Calculated properties

## a-InGaZnO4 (low density, 5.24 g/cc), In atom (neighbours O at 2.02, 2.07, 2.11, 2.13 and 2.39 Å; nearest metal Ga at 3.01 Å; 4.32 Å from the defect) at an O vacancy (charge +1; the missing O was bonded to 1 In, 1 Ga and 1 Zn; nearest metals Ga at 1.7 Å, In at 2.2 Å, Zn at 3.0 Å, Zn at 3.4 Å and Zn at 3.8 Å)
LAK on r2SCAN geometries results
remark: not checked against measurements; a learned potential made the glass; the isotropic part lacks core polarization; this form is never the stable one in HSE06
¹¹⁵In hyperfine tensor average (Axx + Ayy + Azz)/3: 15.3 MHz
¹¹⁵In HFCC (smallest-magnitude principal component): 14.1 MHz
¹¹⁵In hyperfine coupling tensor principal component (intermediate in magnitude): 14.5 MHz
principal ¹¹⁵In hyperfine coupling constant of greatest magnitude: 17.2 MHz

## pair of neutral Na and Mn atoms in vacuum, ΔE = E_pair − ΣE_atom, lowest electronic state identified
scalar-relativistic r2SCAN results
remark: not checked against measurements
interaction potential at an internuclear distance of 0.15 Å: 9538.4 eV
interaction potential at an internuclear distance of 0.2 Å: 5429.6 eV
interaction potential at an internuclear distance of 0.25 Å: 3405.3 eV
interaction potential at an internuclear distance of 0.3 Å: 2305.8 eV
interaction potential at an internuclear distance of 0.35 Å: 1597.0 eV
interaction potential at an internuclear distance of 0.4 Å: 1101.6 eV

## non-crystalline Si3N4 with 4.3 surface NH2 and 4.3 surface NH per square nanometer, reaction N-H* + Ru(EtCp)(dmpd) → N-Ru(EtCp)* + Hdmpd (Ru(EtCp)(dmpd) = (2,4-dimethylpentadienyl)(ethylcyclopentadienyl)ruthenium) at a full inhibitor layer of acetic acid (bound by AcOH + NH2* → C2H3O2* + NH3; 4.3 per nm²), in-plane cell area 1.16 nm², pressure of the gas 10 Pa
transition-state theory on ωB97M-V//r2SCAN+rVV10 results
remark: not checked against measurements; from a constrained structure, not a true saddle; its edge-sharing tetrahedra may be unusually reactive; one patch of a glass that a learned potential made; the slab has a lower form; with estimated vibrations
Arrhenius activation energy referenced to the adsorbed state at 250 °C: 2.90 eV
log10 of the forward rate constant from the adsorbed state (s⁻¹) at 250 °C: -13.6
log10(k_−1/s⁻¹) for the reverse step at 250 °C: 0.6
log10 of the reactive sticking coefficient at 250 °C: -22.9

## LaNi2Si (R-3m), r2SCAN-optimized geometry
LAK results
areal ballistic conductance for transport normal to the (0001) plane: 0.366 ×10¹⁵ S/m²
areal ballistic conductance for transport normal to the (10-10) plane: 0.733 ×10¹⁵ S/m²
areal ballistic conductance for transport normal to the (11-20) plane: 0.718 ×10¹⁵ S/m²
areal ballistic conductance for transport normal to the (10-11) plane: 0.732 ×10¹⁵ S/m²

## α-cristobalite SiO2(101) with 4.9 single silanols per nm², reaction O-Hf(C5H5)(NMe2)2* → O-HfH(C5H5)(NMe2)* + MeN=CH2 (β-hydride elimination; following O-H* + HfCp(NMe2)3 → O-Hf(C5H5)(NMe2)2* + HNMe2; the grafted Hf is bonded to one O of the surface), 1.63 nm² cell
r2SCAN+rVV10 results
formed Hf-H bond length in the final state (FS): 1.89 Å

## zinc-blende SiGe (F-43m), O interstitial defect neighboring a Ge vacancy defect, an ordered alloy, charge 0, atom: Ge with 4 Si at 2.42 to 2.53 Å, 3.6 Å from the defect
PBEsol ΔSCF on r2SCAN geometries results
remark: such values missed their lab check; one k-point can split like atoms by about 0.3 eV
Ge 2p core-level shift relative to the perfect crystal: 0.02 eV

## the aqueous conversion of [Zn(NO2)(H2O)4]⁺ (distorted octahedral, singlet, ligand bound by 2 O) to [Zn(NO2)(H2O)5]⁺ (octahedral, singlet, ligand bound by 1 N), balanced by liquid water; ligand, in any protonation state: nitrite
PBE0-D3(BJ)/SMD//B3LYP-D4 with no outer waters results
remark: not checked against measurements
Gibbs energy change under standard-state conditions at 25 °C: 11.5 kJ mol⁻¹

## bare W(110), bis(cyclopentadienyl)dimethylhafnium adsorbed on a full inhibitor layer of pyridine (bound by pyridine → C5H4N* + ½ H2; 4.7 per nm²), 1.48 nm² cell
rev-vdW-DF2//r2SCAN+rVV10 results
remark: not checked against measurements
ΔE_ads for the molecularly adsorbed state (negative = stable): -0.58 eV

## bulk ZnCl2 (Pna21), etch reaction ZnCl2(s) + TMEDA(g) → ZnCl2(TMEDA)(g) (TMEDA = tetramethylethylenediamine)
r2SCAN+rVV10 results
energy change of the overall reaction per etched atom: -0.37 eV

## CHNH2(ads) on IrAl(110) with Al/Ir termination
optB88-vdW//rev-vdW-DF2 results
remark: the same calculation in rev-vdW-DF2 missed its lab check
formation energy taking CH4(g), NH3(g) and H2(g) as reference states: 0.71 eV

## polar orthorhombic HfO2 (space group 29) with a cation-site Ti fraction of 6.25%, (001) layer biaxially strained by +1%, one Hf30Ti2O64 quasirandom cell, no configurational averaging
r2SCAN results
remark: not checked against measurements
direction-averaged clamped-strain static permittivity: 25.1
out-of-plane static dielectric constant at fixed strain: 26.2
direction-averaged optical permittivity: 4.81
ε11^S (static, a = long axis): 21.2
static dielectric constant along b at fixed strain: 28.0
static dielectric constant along the polar c axis at fixed strain: 26.2

## interstitial O at the 52.2° Σ75 asymmetric GB in bcc Mo with (3 -4 0)/(2 -11 10) planes, stability rank 88 (of 142 sites, from the most stable down) by ML interatomic potential, 0.67 solute atoms per nm² of area
r2SCAN + Landauer transport results
remark: this method missed its lab check on pure metals' clean boundaries
additional specific resistance due to the solute: 0.041 fΩ m²
specific resistance: 0.986 fΩ m²
mean electron reflection probability for incidence from the (3 -4 0) grain: 54.1 %
mean electron reflection probability for incidence from the (2 -11 10) grain: 53.4 %
G/A (Landauer): 0.5449 ×10¹⁵ S/m²

## cubic SrTiO3 (Pm-3m), Fe on Ti's site
r2SCAN with HSE06 band edges results
remark: such peaks were too low in GaN; this method missed its lab check on levels
luminescence band maximum for radiative capture of an electron by the defect with charge +1: 0.87 eV

## (111)Si/Si3N4 structure, N atom (bonded to 2 Si at 1.65 to 1.67 Å with an angle of 120°; 0.0 Å from the defect's centre; 0.8 Å into the amorphous Si3N4 from the interface) at an N dangling bond (backed by two Si) (charge -1; 0.8 Å into the amorphous Si3N4 from the interface) in a stack
r2SCAN ΔSCF on HSE06 geometries results
remark: atoms' shifts narrowly missed their lab check; one small model of the interface
N 1s chemical shift relative to the same atom in the absence of the defect: -2.79 eV

## conversion of adsorbed cyclo[C(CH)CCCHCH] into adsorbed CHCCHCHCC on the Si-terminated (011) face of PtSi (axis order b < a < c)
harmonic transition-state theory on optB88-vdW//rev-vdW-DF2 results
remark: the same calculation in rev-vdW-DF2 missed its lab check on barriers
200 °C forward rate constant, log10(k/s⁻¹): -12.8
300 °C forward rate constant, log10(k/s⁻¹): -8.0
400 °C forward rate constant, log10(k/s⁻¹): -4.7
log10(k_rev/s⁻¹) at 300 °C: -4.4

## Zn_i in a-C:H with 36 at.% H, total charge 0, sample mean over the set of cells
r2SCAN results
remark: the glass is a bond-switching model
Bader charge of Zn at the start of migration: 0.77 e
total spin moment at the initial state (IS) of the hop: 0 μ_B
distance between Zn and the closest neighboring atom in the initial configuration for migration: 1.52 Å
distortion energy of the amorphous matrix in the initial state of migration: 3.25 eV

## interstitial Zn in amorphous MgAl2O4, total charge +2, sample mean over the set of cells
HSE06 on r2SCAN geometries results
remark: not checked against measurements; a learned potential made the glass; a lower path may be missing
ΔE‡ for 10 Å migration from the lowest-energy site: 1.93 eV

## Fe-for-Ti substitution complexed with V_O at a tetragonal BaTiO3 180° DW (wall plane (100)), coherently strained to SrTiO3 in the ab plane, complex in the +1 charge state occupying (0.5, 0.5, 0.5) and (0.5, 0.5, 0) of the nonpolar parent structure, one every 65 Å² of wall, wall moves with no bowing or kinks allowed
HSE06 on r2SCAN+rVV10 geometries results
remark: not checked against measurements; may not be converged with the cell's length
domain-wall propagation barrier in the absence of the defect, at equal wall area: 0.413 eV

## perovskite YAlO3, stress-free, space group Pnma, pseudocubic axes a ≤ b ≤ c, single domain at 0 K and fixed strain
r2SCAN+rVV10 with its own Born charges and ε∞ results
static dielectric constant ε0 in the a direction: 15.9
static relative permittivity along the b axis: 16.4
static relative permittivity along the c axis: 16.4

## RP-structured Sr2TiO4, (001) film at -3% biaxial strain, space group Cmce, the ideal Ruddlesden-Popper cell's axes a ≤ b
r2SCAN+rVV10 results
remark: this method missed its lab check; r2SCAN+rVV10 missed a lab check of how strain shifts anatase's soft mode
frequency of the a-polarised soft phonon: 232 cm^-1
frequency of the b-polarised soft phonon: 232 cm^-1
frequency of the c-polarised soft phonon: 225 cm^-1
fraction of the a-axis ionic permittivity due to the soft mode: 0.28
fractional soft-mode contribution to ε_ion along b: 0.28
fraction of the c-axis ionic permittivity due to the soft mode: 0.35

## Rh(CO) adsorbed on AlCl-precovered Rh(111) with 9.9 AlCl per nm², 1.01 nm² of surface per periodic cell
rev-vdW-DF2 results
remark: the surface itself rearranges; the layer rearranges into a higher form than its reference, and a lower one may exist
sum of net atomic Bader charges over the adsorbate: -1.24 e
work function change upon adsorption, ΔΦ: 0.90 eV
highest harmonic vibrational frequency of the adsorbate: 1995 cm^-1

## In-Zn-O in the amorphous phase (In:Zn at. ratio 1:5), O atom (neighbours Zn at 1.89 Å (which has 3 O), Zn at 1.94 Å (3 O), Zn at 1.99 Å (4 O), In at 2.23 Å (6 O); 3.45 Å from the defect) at an O vacancy (charge +2; the missing O was bonded to 4 Zn; nearest metals Zn at 2.1 Å, Zn at 2.5 Å, Zn at 2.6 Å, Zn at 2.7 Å and Zn at 3.7 Å)
LAK ΔSCF on r2SCAN geometries results
remark: not checked against measurements; a learned potential made the glass; includes a lasting rearrangement of the glass; without the cell's charged background, about 0.2 eV higher per unit of positive charge
O 1s chemical shift in binding energy, referenced to the average of all O sites in the defect-free film: 0.68 eV

## gas-phase reaction CH3CHCHCCH → CH2CHCHCCH + H
ωB97M-V//PBE0-D3(BJ) results
enthalpy change for the reaction at 298 K: 347.2 kJ mol⁻¹

## Ga-Zn-O in the amorphous phase (Ga:Zn at. ratio 2:1), Ga atom (bonded to 5 O; 2.71 Å from the defect) at interstitial H (charge +1; as a hydroxyl; nearest metals Ga at 2.4 Å, Zn at 2.5 Å, Ga at 2.7 Å, Ga at 2.8 Å and Zn at 2.8 Å)
LAK on r2SCAN geometries results
remark: such values missed their lab check; a learned potential made the glass
⁷¹Ga NMR quadrupolar coupling parameter C_Q: -16.0 MHz

## bare Ru(0001), reaction Ru(EtCp)2 → Ru(EtCp)* + EtCp* (Ru(EtCp)2 = bis(ethylcyclopentadienyl)ruthenium), 1.01 nm² cell
RPBE//r2SCAN+rVV10 results
remark: not checked against measurements
final-state energy with products adsorbed, relative to reactants at infinite separation: -0.51 eV

## CH3CH2CH2CH2 on the Mo/Si-terminated (110) surface of tetragonal MoSi2
rev-vdW-DF2 results
sum of net atomic Bader charges over the adsorbate: -0.60 e
work function change upon adsorption at one adsorbate per 1.25 nm²: -0.41 eV
highest harmonic vibrational frequency of the adsorbate: 3009 cm^-1

## Si(100)-(2×1) passivated with one Cl per dimer atom (two per dimer), etch step (*Si)SiCl3 + Cl2(g) → *SiCl + SiCl4(g) (Cl2 breaking the last Si-Si back bond; once the site has reacted with 2 Cl2; Ge in place of one of the site's Si neighbours), simulation cell with a 1.18 nm² cross-section parallel to the surface
r2SCAN+rVV10 results
remark: includes the strain of a crowded layer
d_Si-Cl (new bond, product): 2.05 Å

## amorphous In-Ga oxide (In:Ga = 1:1), O atom (bonded to 1 In and 2 Ga; 2.76 Å from the defect) at an O vacancy holding one H (charge -1; as H on metal; the missing O was bonded to 3 In; nearest metals In at 1.6 Å, In at 2.1 Å, Ga at 3.1 Å, In at 3.5 Å and In at 3.6 Å)
LAK on r2SCAN geometries results
remark: such values missed their lab check; a learned potential made the glass; it may ionize in a larger cell; metals trap two of the electrons, and in HSE06 such forms are almost never as stable as charge +1
¹⁷O quadrupole coupling constant (C_Q): 5.67 MHz

## amorphous oxide with a metal composition of In:Ga:Zn = 2:3:1, O atom (bonded to 1 In and 2 Ga; 2.55 Å from the defect) at interstitial H (charge +1; as a hydroxyl; nearest metals Ga at 2.6 Å, In at 2.6 Å, Ga at 2.7 Å, In at 2.8 Å and In at 3.0 Å)
LAK on r2SCAN geometries results
remark: such values missed their lab check; a learned potential made the glass
¹⁷O quadrupole coupling constant (C_Q): 4.16 MHz

## gas-phase ion-pair formation e⁻ + 1,2,4,5-C6H2F4 → C6HF4⁺ (SMILES Fc1[c]c(F)c(F)cc1F) + H⁻ + e⁻, parent molecule: 1,2,4,5-tetrafluorobenzene
r2SCAN-D4//ωB97X-D3(BJ) results
remark: not checked against measurements; a ground state's spin is unsure
Eth (thermochemical, 0 K): 13.25 eV

## pristine Ir(111), Cl atom (in Cl3OW; bonded to W, and to Ir of the surface; Cl-W 2.37 Å, Cl-surface Ir 2.45 Å) of reacted WOCl4 (split into Cl3OW (on Ir) and Cl (on Ir)), at a coverage of 0.98/nm²
PBEsol ΔSCF on r2SCAN+rVV10 geometries results
remark: not checked against measurements; other products may be lower
Cl 2p3/2 core-level shift (CLS) from Cl bound to W in gas-phase WOCl4 after conversion to the vacuum scale by adding the adsorbate-free surface's work function: -1.45 eV

## dissociative ionization of gas-phase TiF3(NH2) by electron impact to give TiF2(NH2)⁺ + F + 2e⁻
ωB97M-V//ωB97X-D3(BJ) results
remark: not checked against measurements
Eth (thermochemical, 0 K): 13.85 eV